Computed values

Compound	System	Theory	Remark	log10 uptake rate on W(110) minus log10 uptake rate on SiO2 at 150 °C	log10 uptake rate on W(110) minus log10 uptake rate on SiO2 at 250 °C
bare W(110) versus amorphous SiO2 with 4.1 OH per nm²	initial uptake of (cyclopentadienyl)tris(dimethylamido)hafnium after the inhibitor bis(dimethylamino)dimethylsilane (100 Pa; a layer with a one-molecule gap in each cell wherever it stays), precursor at 10 Pa	transition-state theory on rev-vdW-DF2//r2SCAN+rVV10 (no better than guessing on published processes)	this method missed its lab check on sticking probabilities; first steps on ideal surfaces, not a film's selectivity; one patch of a glass that a learned potential made; the slab has a lower form; this approach missed its lab check on selectivity; uptake on SiO2 may be too high; uptake on W(110) may be too high	0.8	1.9